Calculated properties

Task: estimate the r²SCAN result for HfZr$_3$O (2$\bar{1}$$\bar{1}$3) (R$\bar{3}$).
Answer: specific surface energy 2.05 J/m2

Q: What does r²SCAN give for AuGa$_{26}$As$_{27}$ (F$\bar{4}$3m)?
A: The formation energy from the elements is -0.41 eV/atom.

Q: What does TASK give for BaLuCuS$_3$ (Cmcm)?
A: The calculated difference between the minimum direct gap and the fundamental gap with the TASK functional is 0.15 eV.

Task: estimate the r²SCAN result for SrHg2O2Cl2 (P21/c).
Answer: G 19 GPa and tensile modulus 50 GPa